DFT results

Compound	Symmetry	System	expt.	Functional	Remark	Result
EuCa	P4/mmm	-	-	DFT (PBEsol)	not the ground state	lowest optical phonon at the zone centre (negative if imaginary) 102.4 cm⁻¹
InGaAs2	P3m1	-0.5% equibiaxial strain in (0001)	-	PET-OMat-S (machine-learned potential)	-	lowest optical phonon at the zone centre (negative if imaginary) 43.92 cm⁻¹
Cs2CuInBr6	I4/mmm	-	-	DFT (PBE)	-	lowest optical phonon at the zone centre (negative if imaginary) -46.72 cm⁻¹
Sr2SnRuO6	I4/m	-	-	MACE-MPA-0 (machine-learned potential)	-	lowest optical phonon at the zone centre (negative if imaginary) -71.01 cm⁻¹
iron telluride	-	free-standing 2D crystal	-	DFT (PBE)	-	lowest optical phonon at the zone centre (negative if imaginary) 85.49 cm⁻¹
Hf2SnO6	P-3m1	at p = 7.5 GPa	-	PET-MAD-S 1.6+D3(BJ) (machine-learned potential)	-	lowest optical phonon at the zone centre (negative if imaginary) 91.71 cm⁻¹
tungsten trisulfide	Pm-3m	+2.4% equibiaxial strain in (111)	-	DFT (r2SCAN)	doubtful	lowest optical phonon at the zone centre (negative if imaginary) -89.86 cm⁻¹
HgZn4As3	P4/mmm	-	-	PET-OMAD-S (machine-learned potential)	-	lowest optical phonon at the zone centre (negative if imaginary) 39.59 cm⁻¹
TiNbMo2	C2/m	+4.5% shear strain between [001] and [010]	-	DFT (PBE)	-	lowest optical phonon at the zone centre (negative if imaginary) 157.2 cm⁻¹
SnSiO4	Cmmm	-	-	DFT (LDA)	-	lowest optical phonon at the zone centre (negative if imaginary) 135.3 cm⁻¹; mean electronic relative permittivity 4.034
cubic potassium tin iodide	-	at p = 6 GPa	-	PET-MAD-S 1.6 (machine-learned potential)	-	lowest optical phonon at the zone centre (negative if imaginary) 12.16 cm⁻¹
Ag2Nb8O21	C2/m	-	-	SevenNet-l3i5 (machine-learned potential)	-	lowest optical phonon at the zone centre (negative if imaginary) 36.35 cm⁻¹
AlB2N3	P63/mmc	at p = 6 GPa	-	SevenNet-l3i5+D3(BJ) (machine-learned potential)	-	lowest optical phonon at the zone centre (negative if imaginary) -441.7 cm⁻¹
PdPt3	Pmmm	-	-	PET-OMat-S (machine-learned potential)	-	lowest optical phonon at the zone centre (negative if imaginary) 70.70 cm⁻¹
Ba2PTaO6	P4/mmm	-	-	SevenNet-0 (machine-learned potential)	doubtful: it relaxed to a cell whose proportions differ from the given one's by over 8%	lowest optical phonon at the zone centre (negative if imaginary) -794.0 cm⁻¹
In2CO	P3m1	-	-	SevenNet-l3i5 (machine-learned potential)	-	lowest optical phonon at the zone centre (negative if imaginary) 83.77 cm⁻¹
CdHgSSe	P3m1	-	-	DFT (LDA)	-	lowest optical phonon at the zone centre (negative if imaginary) 27.79 cm⁻¹
hexagonal tungsten disilicide	P6222	-4.5% equibiaxial strain in (0001)	-	MACE-MPA-0+D3(BJ) (machine-learned potential)	-	lowest optical phonon at the zone centre (negative if imaginary) 129.5 cm⁻¹
ZrTi3O8	P2/m	-1% equibiaxial strain in (010)	-	DFT (r2SCAN)	-	lowest optical phonon at the zone centre (negative if imaginary) -110.6 cm⁻¹; mean electronic relative permittivity 6.407; long-wavelength refractive index (mean over directions) 2.531
SrInGe	Pnma	-	-	MACE-MPA-0 (machine-learned potential)	-	lowest optical phonon at the zone centre (negative if imaginary) 17.78 cm⁻¹
HfNbRu2Mo4	P4/mmm	-	-	SevenNet-0 (machine-learned potential)	-	lowest optical phonon at the zone centre (negative if imaginary) 20.77 cm⁻¹
beta-gallium nitride	-	-2.4% equibiaxial strain in (001)	unstrained GaN (zinc blende, F-43m): electronic permittivity 5.35 (single crystal, 300 K)	DFT (PBEsol)	-	lowest optical phonon at the zone centre (negative if imaginary) 544.9 cm⁻¹; mean electronic relative permittivity 5.822
MoSeTe	-	sheet, +3% uniaxial strain along a shortest lattice vector	-	DFT (PBE)	-	lowest optical phonon at the zone centre (negative if imaginary) 131.8 cm⁻¹
Rb2PtC2	P-3m1	with the lattice vectors of K2PtC2	-	DFT (PBEsol)	-	lowest optical phonon at the zone centre (negative if imaginary) 45.17 cm⁻¹
HfRuSi	F-43m	-	-	MACE-MPA-0 (machine-learned potential)	-	lowest optical phonon at the zone centre (negative if imaginary) 130.3 cm⁻¹
sodium antimonite	P4mm	-1% equibiaxial strain in (110)	-	DFT (PBEsol)	-	lowest optical phonon at the zone centre (negative if imaginary) 189.2 cm⁻¹
boron nitride	-	free-standing 2D crystal, biaxial strain ε∥ = +2.25%	-	Tersoff (force field)	-	lowest optical phonon at the zone centre (negative if imaginary) 893.9 cm⁻¹
h-BN-type magnesium oxide	-	(11-20) biaxial strain, ε∥ = -2.4%, ε⊥ = 0	unstrained MgO (Fm-3m): refractive index 1.74 (mean index); unstrained MgO (phase not stated): electronic permittivity 2.95 (optical frequencies)	DFT (PBE)	-	lowest optical phonon at the zone centre (negative if imaginary) 292.0 cm⁻¹; mean electronic relative permittivity 2.934; long-wavelength refractive index (mean over directions) 1.713
yttrium chromite	R3c	-	-	SevenNet-0 (machine-learned potential)	-	lowest optical phonon at the zone centre (negative if imaginary) 114.3 cm⁻¹
CuPt-ordered In2PAs	R3m	+3% equibiaxial strain in (0001)	-	PET-OMAD-S+D3(BJ) (machine-learned potential)	-	lowest optical phonon at the zone centre (negative if imaginary) 44.98 cm⁻¹
Al2AsSb	R3m	+0.75% equibiaxial strain in (0001)	-	PBE+D3	-	lowest optical phonon at the zone centre (negative if imaginary) 60.87 cm⁻¹
LuSi2NbO8	I-4m2	-	-	SevenNet-l3i5+D3(BJ) (machine-learned potential)	-	lowest optical phonon at the zone centre (negative if imaginary) 107.2 cm⁻¹